First-principles data

Cu2GeSSe2 in Cmc21 | DFT (PBEsol) | median energy of the optical transitions: 2.043 eV
NaYSSe in R3m, +4.5% shear strain between [0001] and [1-100] | HSE06+BSE | median energy of the optical transitions: 5.648 eV
O3-NaScO2, sheared by +6.75% between the [0001] and [1-100] axes | DFT (PBEsol) | median energy of the optical transitions: 8.078 eV | energy relative to the unstrained cell: 9.154 meV/atom | shear stress: 3.859 GPa
Ir8Te5S7 in P1, +2.4% biaxial strain in the (001) plane | M11-L | median energy of the optical transitions: 3.502 eV
barium zirconate (BaZrO3) in I4/mcm, sheared by +4.5% between the [100] and [001] axes | r2SCAN meta-GGA | median energy of the optical transitions: 8.854 eV | energy relative to the unstrained cell: 8.339 meV/atom | shear stress: 4.024 GPa
W3MoO12 in I4mm | r2SCAN meta-GGA | median energy of the optical transitions: 4.834 eV
skippenite (Bi2Se2Te) in R-3m, under uniaxial strain of +2.4% in the [0001] direction | DFT-LDA | median energy of the optical transitions: 2.209 eV | hole mass (harmonic mean over directions): 0.703 m_e
strontium titanate (SrTiO3) in Imma | evGW@r2SCAN | median energy of the optical transitions: 8.732 eV
orthorhombic lead(II) oxide | TASK | median energy of the optical transitions: 6.782 eV
Ca5Bi2O2 in P4/mmm | G0W0+BSE | median energy of the optical transitions: 4.431 eV
thortveitite-type magnesium pyroarsenate in C2/m | TPSS | median energy of the optical transitions: 10.46 eV
zinc-blende magnesium selenide in F-43m, +3% (001) biaxial strain, out-of-plane dimension fixed | HSE06+BSE | median energy of the optical transitions: 5.071 eV
montroydite (mercuric oxide), -2.4% [010] uniaxial strain, lateral dimensions fixed | r2SCAN+D3(BJ) | median energy of the optical transitions: 5.665 eV | uniaxial stress, positive in tension: -1.675 GPa
BaLuCuS3 in Cmcm | r2SCAN meta-GGA | median energy of the optical transitions: 6.121 eV
KCN in Cc | HSE06+BSE | median energy of the optical transitions: 9.444 eV
TiHf3S6Se2 in R-3m | HSE06 hybrid DFT | median energy of the optical transitions: 4.105 eV
ordered Hg0.2Mg0.8S in I-4 | HSE06+BSE | median energy of the optical transitions: 6.078 eV
cinnabar CdTe in P3121 | DFT (PBEsol) | median energy of the optical transitions: 3.203 eV
HfZrSnS3Se3 in Cm, in the unit cell of HfZrTiS3Se3 | r2SCAN+D3(BJ) | median energy of the optical transitions: 4.189 eV
Hf2TiS6 in R-3, under 2 GPa pressure | r2SCAN+D3(BJ) | median energy of the optical transitions: 3.550 eV
K2MgCl2I2 in I4/mmm, under 2 GPa pressure | r2SCAN meta-GGA | median energy of the optical transitions: 8.779 eV
Zr2PtS6 in P-31m, (0001) plane strained biaxially by -1% | r2SCAN+D3(BJ) | median energy of the optical transitions: 3.583 eV | energy relative to the unstrained cell: 1.960 meV/atom | mean in-plane stress, positive in tension: -1.381 GPa
LiBiO2 in P4/nmm | HSE06+BSE | median energy of the optical transitions: 3.768 eV
Li9NTe3 in Pm-3m | HSE06+BSE | median energy of the optical transitions: 4.739 eV